Calculated properties

Q: What does ωB97M-V//ωB97X-D3(BJ) give for gas-phase negative ion formation via e⁻ + MoH$_2$F$_3$ → MoH$_2$F$_2$ + F⁻ (remark: not checked against measurements; a ground state's spin is unsure)?
A: The thermochemical threshold at 0 K is 0.98 eV.

Task: estimate the harmonic transition-state theory on r2SCAN+rVV10//rev-vdW-DF2 result for the reaction SiC* → C* + Si* on Si-terminated TaSi2(10-12) (remark: the same calculation in rev-vdW-DF2 missed its lab check on barriers; the saddle has no imaginary mode on a rigid slab; the surface itself rearranges).
Answer: decadic logarithm of the forward rate coefficient in s⁻¹ at 200 °C -1.6, decadic logarithm of the forward rate coefficient in s⁻¹ at 300 °C 1.0 and decadic logarithm of the forward rate coefficient in s⁻¹ at 400 °C 2.8

Task: estimate the PBEsol on rescaled r2SCAN geometries result for a free-standing 1.84 nm thick (010) film of NiSi [Pnma] (11 atomic layers, with 3.5 F atoms/nm² adsorbed in an ordered layer on the top face) (remark: this method missed its lab check on elements' work functions).
Answer: mean work function φ (upper and lower surfaces) 5.09 eV

Q: What does r2SCAN-D4//ωB97X-D3(BJ) give for the gas-phase dissociative ionization e⁻ + Zr(SiH3)(OMe)3 → Zr(OMe)3⁺ + SiH3 + 2 e⁻ (remark: not checked against measurements)?
A: The thermochemical threshold at 0 K is 8.35 eV.

Task: estimate the harmonic transition-state theory on RPBE//rev-vdW-DF2 result for AlFI$_2$* → AlFI* + I* on Al/Ni-terminated NiAl(110).
Answer: log10 of the reverse rate coefficient in s⁻¹ per surface site at 300 °C, for unit coverages of the reacting species 10.3 and reactive sticking coefficient at 300 °C (log10) 0.0

Task: estimate the harmonic transition-state theory on rev-vdW-DF2 result for the reaction of CuCl* with Si* forming Cu* and SiCl* on Cu(111) (remark: this method missed its lab check on barriers; the saddle is only one stage's, and another may be higher; a lower minimum lies just before the saddle; DFT didn't follow the whole path).
Answer: common logarithm of the rate constant of the forward reaction in s⁻¹ per site, at 200 °C and unit coverages 13.0, common logarithm of the rate constant of the forward reaction in s⁻¹ per site, at 300 °C and unit coverages 13.1 and common logarithm of the rate constant of the forward reaction in s⁻¹ per site, at 400 °C and unit coverages 13.1

Task: estimate the optB88-vdW//r2SCAN+rVV10 result for the reaction Hf(NEtMe)4 → Hf(NEtMe)3* + NEtMe* (Hf(NEtMe)4 = tetrakis(ethylmethylamido)hafnium) at a full inhibitor layer of butanethiol (bound by BuSH → C4H9S* + ½ H2; 5.7 per nm²) on bare Ru(0001) (1.57 nm² cell) (remark: not checked against measurements; a surface atom is drawn up, over an unknown barrier; the top may be a constrained point on the way into the layer).
Answer: apparent activation energy relative to the separated reactants 6.66 eV and transition-state energy difference between the inhibited and uninhibited surfaces (inhibited − uninhibited, each at its best site) 8.97 eV

Task: estimate the DFT (r2SCAN) result for a Ga atom (bonded to 5 O at 1.84 to 2.24 Å) in amorphous In-Ga-Zn oxide (In:Ga:Zn = 4:1:1) (defect-free, quenched sample 2) (remark: such values missed their lab check; a learned potential made the glass).
Answer: gallium-71 quadrupolar coupling C_Q 16.7 MHz and quadrupole asymmetry parameter η 0.50